Simulation summary

Compound, Space group, Case, lab value, Functional, Remark, Result
GaScAl2B2N6, Cm, -, -, PBE, -, volume per atom 9.7 A^3/atom
bcc elemental iron, -, "Mn at a substitutional site, 1 in 32", -, PBE, -, average DOS within approximately ±0.4 eV of the Fermi level 0.940 states/eV per atom; spin polarisation in the vicinity of the Fermi level 32.48 %; total magnetization of the cell 68.33 μB; largest single-site spin moment (m_max) 2.360 μB
monoclinic K2MgMnF6(110) surface, "C2/m, monoclinic", 12.4 Å film, -, r²SCAN, -, electron affinity χ 0.88 eV
trigonal CdHgSeTe, "P3m1, trigonal", "neutral Hg-site vacancy, 36-atom cell", -, r²SCAN, -, average displacement of first-nearest-neighbor atoms away from the defect site -0.147 Å; displacement d_max of the most displaced host atom 0.294 Å
inverse Heusler Mn2CoAl(110) surface, "F-43m, cubic", 8.0 Å film, -, MACE-MPA-0 (machine-learned potential), -, E_surf 2.02 J/m^2
WMoTe3Se, -, ultrathin sheet, -, PBEsol, doubtful, electron affinity χ 3.78 eV
tetragonal CaMgNi4O8, "I-4, tetragonal", -, -, PBE, -, E_f -1.35 eV atom⁻¹
monoclinic GST225 (Ge2Sb2Te5), "Cm, monoclinic", -, "Ge2Sb2Te5 (layered tetradymite-like, P-3m1): formation enthalpy -96.16 kJ/mol (298 K, silver-saturated, extrapolated from 455-505 K, EMF of galvanic cells)", PET-MAD-S 1.6 (machine-learned potential), -, E_f -0.05 eV atom⁻¹